Calculations on the Pt-Al compound PtAl3 (P4/mmm, #123) with DFT-LDA yield a calculated bandgap of 0.00 eV.
Calculations on barium chloride (P-62m, #189) (-1.5% [11-20] uniaxial strain, lateral dimensions fixed) with HSE06@PBE yield a calculated bandgap of 5.84 eV.
With DFT (PBEsol), we obtain for an ultrathin sheet of TaWS2Se2 (+1.6% in-plane uniaxial strain perpendicular to the shortest lattice vector, other dimensions fixed) a calculated bandgap of 0.00 eV.
With PBE0@PBE, we obtain for Ba2ZnN2 (barium zinc nitride) (I4/mmm, #139) (-3% (100) biaxial strain) a calculated bandgap of 1.60 eV.
Calculations on ordered Al0.75In0.25As (P-43m, #215) with HSE06@PBE yield a calculated bandgap of 2.07 eV.
Calculations on InAgS (indium silver sulfide) (Pmmm, #47) (external pressure of 15 GPa) with r2SCAN meta-GGA yield a calculated bandgap of 0.00 eV.
With HSE06@PBE, we obtain for ordered W0.25Mo0.75Te2 (Pmm2, #25) (-2% (010) biaxial strain) a calculated bandgap of 1.09 eV.
Calculations on ordered Sc0.5In0.5N (P4/mmm, #123) (ε_[110] = -3%, uniaxial) with HSEsol yield a calculated bandgap of 1.72 eV.
Calculations on the Pd-Ni compound Pd2Ni5 (R-3m, #166) (nonmagnetic calculation) with r2SCAN meta-GGA yield a calculated bandgap of 0.00 eV.
Calculations on selenium (P3_121, #152) with r²SCAN+D3(BJ) yield a calculated bandgap of 0.66 eV. When it is measured, the band gap is 1.87 eV (trigonal).
With DFT (PBEsol), we obtain for ordered LiTa0.5Nb0.5O3 (R3, #146) (ordered, space group R3, 23% unlike pairs) a calculated bandgap of 2.05 eV.
With BLYP, we obtain for TaNbO5 (Pmm2) (+1% uniaxial strain along [001]) a calculated bandgap of 1.41 eV.
Calculations on an ultrathin sheet of HfZrTiSe6 (hafnium zirconium titanium selenide) (biaxial strain ε_∥ = +1.2%) with DFT (PBEsol) (remark: doubtful: the gap is so narrow that the bands may be crossed or inverted) yield a calculated bandgap of 0.13 eV.
With r2SCAN meta-GGA, we obtain for InAlN2 (P3m1) (at 3 GPa) a calculated bandgap of 1.43 eV. When Al0.5In0.5N (alloy, wurtzite, P63mc) is measured, the optical gap is 2.56 eV (film, sputtered on sapphire, degenerate n-type 10^20-10^21 cm-3, Burstein-Moss shifted).
With HSE06@PBE, we obtain for Cs2ZrBr3I3 (R3m) (+3% biaxial strain in the (0001) plane) a calculated bandgap of 3.39 eV.
With DFT (PBE), we obtain for the Ir-Pd compound Ir2Pd (I4/mmm, #139) (-4.5% [001] uniaxial strain, lateral dimensions fixed) a calculated bandgap of 0.00 eV.
With r²SCAN+D4, we obtain for beta-gallium oxide a calculated bandgap of 3.10 eV. In experiments on Ga2O3 (C2/m), the band gap is 4.8 eV (β, 298 K).
Calculations on pyrochlore lanthanum dititanate (Fd-3m, #227) with HSE06 hybrid DFT yield a calculated bandgap of 4.32 eV. In the lab, La2Ti2O7 (monoclinic perovskite, P21) shows a band gap of 3.8 eV.
With r2SCAN meta-GGA, we obtain for gamma-lithium aluminate (+1% (001) biaxial strain, out-of-plane dimension fixed) a calculated bandgap of 5.32 eV.
With r2SCAN meta-GGA, we obtain for alpha-quartz silica (P3_121, #152) (-2.4% (0001) biaxial strain) a calculated bandgap of 6.70 eV. In the lab, unstrained SiO2 (quartz, P3121) shows a band gap of 9.0 eV (approximate).
With DFT (PBEsol), we obtain for ordered Ta0.5Nb0.5WAs4 (Cm, #8) (-2% (100) biaxial strain) a calculated bandgap of 0.00 eV.
With PBE+D3(BJ), we obtain for ordered InSe0.5S0.5 (P-6m2, #187) (external pressure of 1 GPa) a calculated bandgap of 0.42 eV.
With HSEsol, we obtain for a sheet of HSnPSe3 a calculated bandgap of 2.00 eV.
With DFT (PBEsol), we obtain for LiInHf2O6 (lithium indium hafnium oxide) (R3, #146) (ε_[0001] = +1%, uniaxial) a calculated bandgap of 3.97 eV.